{"compound": "FeRhPdZn", "space_group": "F-43m", "method": "HISS", "calculated band-gap energy [eV]": 0.0}
{"compound": "Ti5ZnGa2", "space_group": "I4/mmm", "method": "DFT (LDA)", "calculated band-gap energy [eV]": 0.0}
{"compound": "Ac4Cd4As3PO4", "space_group": "I4mm", "method": "DFT-r2SCAN", "calculated band-gap energy [eV]": 1.5}
{"compound": "MoPAs", "space_group": "C2/m", "method": "DFT-HSE06", "calculated band-gap energy [eV]": 0.0}
{"compound": "RbLiBr2", "space_group": "Immm", "system": "(100) slab, 6.4 Å slab", "method": "HISS", "calculated band-gap energy [eV]": 5.2}
{"compound": "Hf3Zr2S9Te", "space_group": "Cm", "system": "two-dimensional crystal, 1L", "method": "HSE06+D3", "calculated band-gap energy [eV]": 0.8}
{"compound": "AuInO2", "space_group": "R-3m", "method": "r²SCANh", "calculated band-gap energy [eV]": 1.0}
{"compound": "SrIn2Bi", "space_group": "Pmmn", "system": "(100) slab, 9.7 Å slab", "method": "DFT-HSE06", "calculated band-gap energy [eV]": 0.0}